CMnNb [Pnc2], [001] axis strained uniaxially by +2.4% / SevenNet-0 (machine-learned potential) / E_strain: 2.200 meV/atom / uniaxial stress (tension positive): 2.643 GPa
GeMoSi3Zr [Amm2], [100] axis strained uniaxially by -0.75% / PET-OMAD-S (machine-learned potential) / E_strain: 0.632 meV/atom / uniaxial stress (tension positive): -1.811 GPa
AsGaInP [Cm], -1.5% (001) biaxial strain / DFT (PBE) / E_strain: 4.073 meV/atom / mean in-plane normal stress in the tension-positive convention: -1.711 GPa
HfO4Sn [P21/c], [001] axis strained uniaxially by +2% / DFT (PBEsol) / E_strain: 2.570 meV/atom / uniaxial stress (tension positive): 3.434 GPa
Bi3SbTe6 [R3m], -1.5% (0001) biaxial strain / PET-MAD-S 1.6+D3(BJ) (machine-learned potential) / E_strain: 2.653 meV/atom / mean in-plane normal stress in the tension-positive convention: -0.849 GPa
C2HfN6Nb7 [Pmm2], -3.6% (100) biaxial strain / PET-OMat-S (machine-learned potential) / E_strain: 67.58 meV/atom / mean in-plane normal stress in the tension-positive convention: -28.96 GPa
Bi3S2Sb3SeTe6, two-dimensional crystal, ε_biax = +1.6% in plane / DFT-LDA / E_strain: 3.722 meV/atom / mean normal membrane stress (tension positive): 1.235 N/m
antifluorite Na2Se [Fm-3m], -2% uniaxial strain along [001] / MACE-MPA-0 (machine-learned potential) / E_strain: 1.346 meV/atom / uniaxial stress (tension positive): -0.801 GPa
Mg2AsCl [R3m], +1.5% biaxial strain in the (0001) plane / DFT (PBEsol) / E_strain: 2.884 meV/atom / mean in-plane normal stress in the tension-positive convention: 1.174 GPa
tin diselenide [Ibam], [100] axis strained uniaxially by +0.5% / DFT-LDA / E_strain: 0.029 meV/atom / uniaxial stress (tension positive): 0.068 GPa
AgTeTl [Pnma], -0.8% (001) biaxial strain / PET-OMAD-S (machine-learned potential) / E_strain: 0.290 meV/atom / mean in-plane normal stress in the tension-positive convention: -0.218 GPa
GeHf4O16Si2Sn [P-4m2], [001] axis strained by +1.6%, remaining dimensions unchanged / MACE-MPA-0 (machine-learned potential) / E_strain: 3.722 meV/atom / uniaxial stress (tension positive): 6.037 GPa
Ba2ZrTiO6 [P4/mmm], -1.5% biaxial strain in the (001) plane / DFT (PBE) / E_strain: 6.941 meV/atom / mean in-plane normal stress in the tension-positive convention: -5.143 GPa
GeO4Sn [P21/c], -0.8% (001) biaxial strain / DFT (PBE) / E_strain: 1.359 meV/atom / mean in-plane normal stress in the tension-positive convention: -2.474 GPa
Ge2SiSn [P3m1], +1.6% (0001) biaxial strain / DFT-LDA / E_strain: 5.410 meV/atom / mean in-plane normal stress in the tension-positive convention: 2.131 GPa
zinc-blende aluminum arsenide, [001] axis strained uniaxially by +1.2% / CHGNet 0.3.0 (machine-learned potential) / E_strain: 0.166 meV/atom / uniaxial stress (tension positive): 0.144 GPa
indium nitride [F-43m], -2.4% (001) biaxial strain / DFT (PBE) / E_strain: 7.985 meV/atom / mean in-plane normal stress in the tension-positive convention: -3.357 GPa
bismuth(III) selenide [Pnma], -1.6% (010) biaxial strain / MACE-MPA-0+D3(BJ) (machine-learned potential) / E_strain: 2.645 meV/atom / mean in-plane normal stress in the tension-positive convention: -0.953 GPa
YScN2 [P4/mmm], +1.6% uniaxial strain along [110], other dimensions held / DFT (PBE) / E_strain: 3.137 meV/atom / uniaxial stress (tension positive): 4.923 GPa
cubic perovskite BaNbO3 [Pm-3m], -1% (001) biaxial strain / MACE-MPA-0 (machine-learned potential) / E_strain: 2.914 meV/atom / mean in-plane normal stress in the tension-positive convention: -3.332 GPa
tin(IV) fluoride [I4/mmm], +0.8% (001) biaxial strain / PET-OMAD-S+D3(BJ) (machine-learned potential) / E_strain: 1.464 meV/atom / mean in-plane normal stress in the tension-positive convention: 2.172 GPa
In3As2Sb [P1], +1.5% biaxial strain in the (010) plane / DFT (PBEsol) (remark: doubtful: it relaxed to a cell whose proportions differ from the given one's by over 8%) / E_strain: 4.102 meV/atom / mean in-plane normal stress in the tension-positive convention: 1.436 GPa
O9Pb3SnTi2 [P4mm], -0.8% (001) biaxial strain / r2SCAN meta-GGA / E_strain: 0.305 meV/atom / mean in-plane normal stress in the tension-positive convention: -0.571 GPa
N8Si5Zr [Pm], -1.6% (100) biaxial strain / DFT (PBE) / E_strain: 6.367 meV/atom / mean in-plane normal stress in the tension-positive convention: -5.486 GPa
OS3Tl2Y2 [Pm], +1% (001) biaxial strain / PET-MAD-S 1.6 (machine-learned potential) / E_strain: 1.631 meV/atom / mean in-plane normal stress in the tension-positive convention: 1.088 GPa
HfS4Zr, two-dimensional crystal, ε_biax = +3% in plane / SevenNet-l3i5 (machine-learned potential) / E_strain: 18.64 meV/atom / mean normal membrane stress (tension positive): 2.401 N/m
Sb4OSe4Te [Cm], -1.5% biaxial strain in the (100) plane, other dimensions held / SevenNet-0+D3(BJ) (machine-learned potential) / E_strain: 2.901 meV/atom / mean in-plane normal stress in the tension-positive convention: -1.186 GPa
Al4PAs2Sb [Pm], -2.25% biaxial strain in the (010) plane / DFT (PBEsol) / E_strain: 10.37 meV/atom / mean in-plane normal stress in the tension-positive convention: -3.046 GPa
AlGaIn2O6 [Cm], -2.4% (100) biaxial strain / SevenNet-l3i5 (machine-learned potential) / E_strain: 7.862 meV/atom / mean in-plane normal stress in the tension-positive convention: -4.322 GPa
NaCl-type yttrium monoselenide, +1.2% (001) biaxial strain / MACE-MPA-0 (machine-learned potential) / E_strain: 4.150 meV/atom / mean in-plane normal stress in the tension-positive convention: 2.220 GPa
cobalt trifluoride [R-3c], under +5.4% shear between [11-20] and [0001] / MACE-MPA-0 (machine-learned potential) / E_strain: 5.224 meV/atom / shear stress component: 2.261 GPa
Al2InP3 [P3m1], [1-100] axis strained uniaxially by +2% / LAK / E_strain: 3.409 meV/atom / uniaxial stress (tension positive): 2.446 GPa